Computed values

| formula | space group | functional | average distance from Mn to its 7 nearest neighbors [Å] |
|---|---|---|---|
| FeMn<sub>3</sub>B<sub>4</sub> | Pm, #6 | r²SCAN | 2.175 |